DFT-PBE gives a sheet of BN an ionization potential of 5.8 eV.
DFT-PBEsol predicts that a (001) slab of keatite (SiO2) (P43212) (4.6 Å film) has an ionization potential of 6.6 eV. In the lab, SiO2 (amorphous) shows an ionisation energy of 9.4 eV.